DFT results

Crystal  System  Functional  Remark  ΔS$_{sub}$(298 K, 1 bar) [J/(mol K)]
the sublimation 1/2 Al2I6(s) → AlI3(g)  molecular crystal, space group P21/c, 2 formula units per primitive cell  rev-vdW-DF2  this method missed its lab check on differences between like compounds; probably too high, as the crystal has no thermal expansion or disorder; a very soft mode may overstate the entropy and pressure  179
solid Al(C2H6Te)Cl3 (C2H6Te has SMILES C[Te]C)  molecular crystal, space group Pbcm, 4 formula units per primitive cell  rev-vdW-DF2  this method missed its lab check on differences between like compounds; probably too high, as the crystal has no thermal expansion or disorder  214
solid Co(C6H10)(C5H5) (C6H10 has SMILES C=C(C)C(=C)C)  4 formula units per primitive cell of the P21/c molecular crystal  rev-vdW-DF2  this method missed its lab check on differences between like compounds; probably too high, as the crystal has no thermal expansion or disorder; a very soft mode may overstate the entropy and pressure  203
sublimation Al2(C7H10F6NO2)2(Me)4(s) → Al2(C7H10F6NO2)2(Me)4(g) (C7H10F6NO2 has SMILES COCCNCC([O-])(C(F)(F)F)C(F)(F)F)  molecular crystal, P21/c symmetry, primitive-cell Z = 2, hypothetical structure with the In analogue as template  rev-vdW-DF2  this method missed its lab check on differences between like compounds; probably too high, as the crystal has no thermal expansion or disorder  245
solid CH3GeNO (SMILES O=C=[N][GeH3])  molecular solid, orthorhombic Pnma, 4 formula units per unit cell  rev-vdW-DF2  this method missed its lab check on differences between like compounds; probably too high, as the crystal has no thermal expansion or disorder  176
1/2 Ga$_2$(NiPr$_2$)$_2$H$_4$(s) → GaC$_6$H$_{16}$N(g)  molecular crystal, C2/c symmetry, primitive-cell Z = 2, hypothetical structure with the Al analogue as template  rev-vdW-DF2  this method missed its lab check on differences between like compounds; probably too high, as the crystal has no thermal expansion or disorder; a very soft mode may overstate the entropy and pressure  219
solid [Rh(acac)3] complex  molecular crystal, P21/c symmetry, primitive-cell Z = 4, hypothetical structure with the Cr analogue as template  rev-vdW-DF2  this method missed its lab check on differences between like compounds; probably too high, as the crystal has no thermal expansion or disorder  272
solid In(C9H11F6N2O)(Me)2 (C9H11F6N2O has SMILES CN(C)CCN=C(C=C([O-])C(F)(F)F)C(F)(F)F)  ordered representation of a disordered molecular crystal, in space group P21/c, primitive cell containing 4 formula units  rev-vdW-DF2  this method missed its lab check on differences between like compounds; probably too high, as the crystal has no thermal expansion or disorder  233
sublimation 1/3 Al3(OMe)3Cl6(s) → AlCCl2H3O(g)  4 formula units per primitive cell of the P21/c molecular crystal  rev-vdW-DF2  this method missed its lab check on differences between like compounds; probably too high, as the crystal has no thermal expansion or disorder  210
sublimation Zn4(OCH2tBu)4(Et)4(s) → Zn4(OCH2tBu)4(Et)4(g)  2 formula units per primitive cell of the P42/n molecular crystal  rev-vdW-DF2  this method missed its lab check on differences between like compounds; probably too high, as the crystal has no thermal expansion or disorder; a very soft mode may overstate the entropy and pressure  265
solid Ir(acac)3  molecular crystal, space group P21/c, 4 formula units per primitive cell, hypothetical packing copied from the Cr analogue  rev-vdW-DF2  this method missed its lab check on differences between like compounds; probably too high, as the crystal has no thermal expansion or disorder  269
solid Ti2(C4H10Se2)Cl8 (C4H10Se2 has SMILES CC[Se][Se]CC)  molecular crystal, space group P3121, 3 formula units per primitive cell  rev-vdW-DF2  this method missed its lab check on differences between like compounds; probably too high, as the crystal has no thermal expansion or disorder  220
1/2 Mo$_2$Cl$_{10}$(s) → MoCl$_5$(g)  molecular solid, orthorhombic Pnma, 4 formula units per unit cell  rev-vdW-DF2  this method missed its lab check on differences between like compounds; probably too high, as the crystal has no thermal expansion or disorder; the crystal's vibrations may need more k-points; the crystal's electronic state is unsure  193
sublimation Cu2(C10H21N2)2(s) → Cu2(C10H21N2)2(g) (C10H21N2 has SMILES CCC(C)N=C(C)[N-]C(C)CC)  ordered representation of a disordered molecular crystal, in space group C2/c, primitive cell containing 2 formula units  rev-vdW-DF2  this method missed its lab check on differences between like compounds; probably too high, as the crystal has no thermal expansion or disorder; the crystal's structure is less sure, from a coarse mesh; a very soft mode may overstate the entropy and pressure  252
the sublimation 1/2 Nb2I10(s) → NbI5(g)  molecular crystal, space group P-1, 1 formula unit per primitive cell  rev-vdW-DF2  this method missed its lab check on differences between like compounds; probably too high, as the crystal has no thermal expansion or disorder; the crystal's vibrations may need more k-points  201
sublimation 1/2 La2(C4H14NSi2)6(s) → LaC12H42N3Si6(g) (C4H14NSi2 has SMILES C[SiH](C)[N-][SiH](C)C)  2 formula units per primitive cell of the P$\bar{1}$ molecular crystal  rev-vdW-DF2  this method missed its lab check on differences between like compounds; probably too high, as the crystal has no thermal expansion or disorder  337
solid Ru(C5H5)(CO)2Cl  molecular crystal, space group P21/c, 4 formula units per primitive cell  rev-vdW-DF2  this method missed its lab check on differences between like compounds; probably too high, as the crystal has no thermal expansion or disorder  202
solid W(C5H5)(CF3)(CO)3 (CF3 has SMILES F[C-](F)F)  molecular crystal, space group P1, 1 formula unit per primitive cell, hypothetical packing copied from the Mo analogue  rev-vdW-DF2  this method missed its lab check on differences between like compounds; probably too high, as the crystal has no thermal expansion or disorder  205
sublimation Mg2(dmamp)2(acac)2(s) → Mg2(dmamp)2(acac)2(g)  crystalline molecular solid, P$\bar{1}$ symmetry, primitive-cell Z = 1  rev-vdW-DF2  this method missed its lab check on differences between like compounds; probably too high, as the crystal has no thermal expansion or disorder  285
the sublimation 1/2 Al2(C7H13N2)2(Me)4(s) → AlC9H19N2(g) (C7H13N2 has SMILES CC(C)[N-]C1=NCCC1)  molecular crystal, space group P21/c, 2 formula units per primitive cell  rev-vdW-DF2  this method missed its lab check on differences between like compounds; probably too high, as the crystal has no thermal expansion or disorder  262
the sublimation MoOF4(s) → MoOF4(g)  chain structure, space group P21/c, 8 formula units per primitive cell  rev-vdW-DF2  this method missed its lab check on differences between like compounds; probably too high, as the crystal has no thermal expansion or disorder  178
sublimation 1/2 Al2(NHtBu)2Cl4(s) → AlC4Cl2H10N(g)  molecular crystal, P21/c symmetry, primitive-cell Z = 2, hypothetical structure with the Ga analogue as template  rev-vdW-DF2  this method missed its lab check on differences between like compounds; probably too high, as the crystal has no thermal expansion or disorder; a very soft mode may overstate the entropy and pressure  222
solid Ga(PMe3)H3  2 formula units per primitive cell of the P21/m molecular crystal  rev-vdW-DF2  this method missed its lab check on differences between like compounds; probably too high, as the crystal has no thermal expansion or disorder  193
HgI$_2$ as a crystalline solid  molecular crystal, space group Cmc21, 2 formula units per primitive cell  rev-vdW-DF2  this method missed its lab check on differences between like compounds; probably too high, as the crystal has no thermal expansion or disorder  148